First-principles data

Calculations on LiAgPb2S3 (space group Cm) with hybrid DFT (HSE06) yield a theoretical minimum direct band gap of 2.057 eV and a direction-averaged hole mass m_h (harmonic mean) of 0.637 mₑ.